First-principles data

When CaPtAuAl2 (P4/nmm) is calculated with r²SCAN, the colour CIELAB (L*) is 88, the colour CIELAB (a*) is 1, the colour CIELAB (b*) is 4 and the colour CIELAB (C*) is 4. When Sc2Mn2Zn15 (R-3m) is calculated with r²SCAN, the theoretical band gap is 0.00 eV. We ran r²SCAN on NiMo$_2$VP$_4$ (#164) and found that its states at the Fermi level is 0.34 per eV per atom. We ran r2SCAN with spin–orbit coupling on SnAgLiBr$_4$ (#74) and found that its r2SCAN gap with the coupling is 2.87 eV. We ran r2SCAN+rVV10 on K4MnSc3Te8 (R-3m) and found that its formation energy is -1.29 eV/atom. When Mn$_2$TlCs$_3$Cl$_8$ (#164) is calculated with r2SCAN+U+rVV10, the mean Bader charge (Cs) is 0.89 e, the mean Bader charge (Tl) is 0.72 e, the mean Bader charge (Mn) is 1.40 e and the mean Bader charge (Cl) is -0.77 e. When Ir$_2$Ni (#164) is calculated with r²SCAN, the Neel temperature is 170 K, the mean field temperature is 227 K, the Curie Weiss temperature is 170 K and the magnon bandwidth is 286 meV. When C12H22O6Zn (P-1) is calculated with r2SCAN+rVV10, the energy above hull is 138 meV/atom, the cohesive energy is 4.40 eV/atom and the density is 1.55 g/cm³. When Al$_{10}$Fe$_2$Th (#63) is calculated with r²SCAN, the shear modulus is 83.7 GPa, the Young's modulus is 197 GPa, the Poisson ratio is 0.18, the density is 4.99 g/cm³, the hydrostatic bulk modulus is 101 GPa and the universal anisotropy index is 0.04. When AuZr$_4$C$_3$ (#194) is calculated with r²SCAN, the magnetisation is 0.049 T and the spin polarisation at Fermi level is -13 %. We ran r²SCAN on BaCa2Ge3O9 (P-1) and found that its volume is 14.3 Å³/atom. When Zn$_3$Er (#62) is calculated with r²SCAN, the shear modulus is 47.0 GPa, the Young's modulus is 119 GPa, the Poisson ratio is 0.27, the density is 8.60 g/cm³, the hydrostatic bulk modulus is 84.9 GPa and the universal anisotropy index is 0.40.